DFT results

compound & case & method & remark & d$_{min}$(C–Sc), adsorbate C to surface Sc [Å] & max. Sc-C bond length (adsorbate) [Å] & r$_{max}$(C–C), adsorbate-internal bonds [Å] \\
\hline
ScCp3 adsorbed on Al/Sc-terminated Al3Sc(111) precovered with 6.9 H per nm² & 2.03 nm² of surface per periodic cell & rev-vdW-DF2 & the surface itself rearranges; the search may have missed a lower arrangement of the layer & 2.47 & 2.52 & 1.45 \\